First-principles data

With rev-vdW-DF2//r2SCAN+rVV10, we obtain for the etch step (*Si)(*SiF)2SiF + MeOH(g) → (*Si)(*SiF)2Si(OCH3) + HF(g) (MeOH replacing F) on Si(110), with one F on each top Si atom (1.25 nm² cell) (remark: r2SCAN+rVV10 missed its lab check on barriers) a barrier height ΔE‡ above the adsorbed pre-reaction complex of 1.04 eV, a transition state energy E_TS referenced to the free reactants of 0.53 eV, an E(TS) − E(adsorbed products) of 0.41 eV and an overall barrier height (greatest energy of any state above any preceding one, desorption steps included) of 1.04 eV.

Calculations on the reaction GaCl3(g) → GaCl2* + Cl* (dissociative adsorption; GaCl2 goes to the Ga atom and Cl to the As atom) at a threefold atom at the trench's edge and the dimer atom that it bears (bare Ga and bare As) on clean GaAs(001)-β2(2×4) (2.55 nm² cell) with RPBE//r2SCAN+rVV10 (remark: r2SCAN+rVV10 missed its lab check on barriers; one fragment hasn't reached its own site) yield a ΔE‡ (from the adsorbed state) of 1.75 eV and a relative energy of the transition state (zero = separated reactants) of 1.05 eV.

With ωB97M-V//r2SCAN+rVV10, we obtain for the etch step NF3(g) → 2 F (each on 1 W) + NF (on 1 O) (NF3 breaking its N-F bond) on m-WO₃(001), clean surface (1.08 nm² cell) (remark: not checked against measurements) a barrier height measured from the adsorbed state of 1.35 eV, an apparent activation barrier relative to the separated reactants of 0.88 eV, an activation energy of the reverse reaction of 2.91 eV and an overall activation barrier (maximum energy increase from any state to a subsequent one) of 1.35 eV.

Calculations on the reaction Mo(NMe2)4 → Mo(NMe2)3* + NMe2* (with further changes of bonds; Mo(NMe2)4 = tetrakis(dimethylamido)molybdenum) on native oxide of Co metal (wurtzite CoO(0001) model, 5.7 bridging OH groups per nm²) (1.40 nm² cell) with rev-vdW-DF2//r2SCAN+rVV10 (remark: r2SCAN+rVV10 missed its lab check on barriers; an electron probably moves on adsorption; includes a rearrangement of the surface; its electronic state is in doubt; this method nearly closes the oxide's gap) yield a barrier height measured from the adsorbed state of 0.57 eV.

With optB88-vdW//r2SCAN+rVV10, we obtain for the reaction O-H* + MoCl5 → O-MoCl4* + HCl at a full inhibitor layer of aniline (bound by aniline + OH* → C6H6N* + H2O; 4.2 per nm²) on amorphous HfO₂ with 6.7 OH/nm² (1.19 nm² cell) (remark: not checked against measurements; one patch of a glass that a learned potential made; the adsorbed precursor is ionized, so this holds only at about one per cell) a barrier height measured from the adsorbed state of 2.72 eV.

With ωB97M-V//r2SCAN+rVV10 with a CCSD(T) cluster correction, we obtain for the reaction N-Zr(C5H5)(NMe2)2* + NH3 → N-Zr(C5H5)(NH2)(NMe2)* + HNMe2 (co-reactant's ligand exchange; following N-H* + ZrCp(NMe2)3 → N-Zr(C5H5)(NMe2)2* + HNMe2; the grafted Zr is bonded to one NH of the surface) on (0001) surface of β-Si₃N₄ covered by 6.0 NH₂ and 6.0 NH per nm² (1.50 nm² cell) (remark: r2SCAN+rVV10 missed its lab check on barriers) a ΔE‡ (from the adsorbed state) of 0.83 eV, a relative energy of the transition state (zero = separated reactants) of 0.47 eV, a reverse activation barrier measured from the adsorbed final state of 0.46 eV and an overall kinetic barrier for reaction and desorption (largest cumulative climb between any state and a later one) of 0.83 eV.

Calculations on the reaction HfCp2Me2 → Hf(C5H5)2Me* + Me* (HfCp2Me2 = bis(cyclopentadienyl)dimethylhafnium) on hydroxylated m-ZrO₂(1̄11) slab carrying 4.5 bridging OH per nm² (1.33 nm² cell) with optB88-vdW//r2SCAN+rVV10 (remark: r2SCAN+rVV10 missed its lab check on barriers; a lower path may exist; includes a rearrangement of the surface) yield a barrier height measured from the adsorbed state of 0.59 eV.

Calculations on the reaction MoCl5 → MoCl4(NH)* + Cl* (in which its Mo-Cl bond parts, with what it took from the surface in brackets) on AlN(0001), with NH2 on three in four of the top Al atoms and NH3 on the rest (1.00 nm² cell) with r2SCAN+rVV10 (remark: this method missed its lab check on barriers; includes a surface proton's move; other bonds change too; the polar slab has an unscreened field) yield a barrier height measured from the adsorbed state of 1.60 eV.